Calculated properties

Q: What does PBEsol ΔSCF on r2SCAN+rVV10 geometries give for a surface Hf atom (bonded to 6 O, and to Cl of the adsorbate; 1.6 Å below the adsorbate-free surface's top heavy atom; one of 2 alike) beside the adsorbed product of the step O-H* + Si(nPr)Cl3 → O-Si(nPr)Cl2* + HCl on surface-hydroxylated m-HfO2(-111) (2.3 OH_t and 2.3 OH_br per nm²) (coverage 0.76 per nm²) (remark: its lab check passed, but had no case like this; its calibration, in a metal, may not carry over; the product may have lower forms; less sure for a transition metal in a compound)?
A: The core-level Hf 4f7/2 binding energy (from the vacuum level of the adsorbate-free surface, calibrated to one measured line) is 21.17 eV.